Calculated properties

| Crystal | Case | Method | Remark | Result |
|---|---|---|---|---|
| rutile-phase TiO$_{2}$ doped substitutionally with 2 La in place of Ti and interstitially with 2 Li per 8 formula units | lowest arrangement found, stress-free, space group Ima2, the ideal rutile cell's axes a ≤ b, single domain at 0 K and fixed strain | PBEsol | the same calculation in r2SCAN+rVV10 missed its lab check; undoped rutile TiO2 comes out much too soft | ⟨ε$_{s}$⟩ 29.8; static dielectric constant ε$_{0}$ in the a direction 33.9; static relative permittivity along the b axis 33.9; static permittivity parallel to the c axis 21.6 |
| Co(CH3N(CH3)CH2CHN(CH3)CH3) adsorbed on Si-terminated CoSi2(111) | - | optB88-vdW//rev-vdW-DF2 | the same calculation in rev-vdW-DF2 missed its lab check | E$_{f}$ (vs. Co(s), CH$_{4}$(g), NH$_{3}$(g), H$_{2}$(g)) 3.96 eV |
| the aqueous equilibrium [TiCl3(OH)(H2O)2] ⇌ [TiOCl3(H2O)2]⁻ + H⁺ | - | ωB97M-V/SMD//B3LYP-D4 with no outer waters and a literature proton hydration energy | this method missed its lab check; the method's mean absolute error on like measurements is 4.1 log units | acidity constant pK_a at 25 °C -4.3; Δ$_{r}$G° at 25 °C -24.3 kJ mol⁻¹ |
| HCl adsorbed on GaN(10-10), with one OH on each top Ga and one H on each top N | coverage 1.01 per nm², reacted: split into Cl (unbound) and H (on O), 1 Cl-H bond opened | ωB97M-V//r2SCAN+rVV10 | not checked against measurements | E$_{ads}$ for reactive adsorption from the gas phase (negative if exothermic) -0.84 eV |